## Lu3NbO7 (Cmmm)
MACE-MPA-0+D3(BJ) (machine-learned potential) results
lowest Γ-point phonon frequency excluding acoustic modes (imaginary reported as negative): -190.1 cm^-1

## ScInN2 (R-3m), +2% biaxial strain in the (10-10) plane, other dimensions held
DFT-PBE results
lowest Γ-point phonon frequency excluding acoustic modes (imaginary reported as negative): 100.8 cm^-1

## AlCu intermetallic (P4/mmm), -2% (110) biaxial strain
DFT-r2SCAN results
lowest Γ-point phonon frequency excluding acoustic modes (imaginary reported as negative): 246.4 cm^-1

## BaMg2P2 (P-3m1)
PET-OMat-S (machine-learned potential) results
lowest Γ-point phonon frequency excluding acoustic modes (imaginary reported as negative): 97.97 cm^-1

## NbMo2Al6 intermetallic (C222)
MACE-MPA-0 (machine-learned potential) results
lowest Γ-point phonon frequency excluding acoustic modes (imaginary reported as negative): -56.99 cm^-1

## CrReS6 (chromium rhenium sulfide) (P4/m)
MACE-MPA-0 (machine-learned potential) results
lowest Γ-point phonon frequency excluding acoustic modes (imaginary reported as negative): -59.68 cm^-1

## ZrNCl (zirconium chloronitride), two-dimensional crystal, uniaxial strain of +0.75% in the sheet plane, transverse to the shortest primitive vector
DFT-PBEsol results
lowest Γ-point phonon frequency excluding acoustic modes (imaginary reported as negative): 121.6 cm^-1

## GeSi5 (P2/m)
DFT (LDA) results
lowest Γ-point phonon frequency excluding acoustic modes (imaginary reported as negative): 81.00 cm^-1